At the r2SCAN meta-GGA level, trigonal Zn2CaN2 [P-3m1, no. 164] shows a net moment of 0.00 μB/atom.
At the r2SCAN+U level, orthorhombic FeNi2LiO4 [Cmmm, no. 65] shows a density of 5.56 g/cm³ and an energy above competing phases of 12 meV/atom.
According to r2SCAN+rVV10, orthorhombic ThMgTe3 [Cmcm, no. 63] has a volume of 30.3 Å³/atom.
According to r2SCAN meta-GGA, monoclinic silver hexacyanoiridate(III) [C2/m, no. 12] has a net moment of 0.00 μB/atom.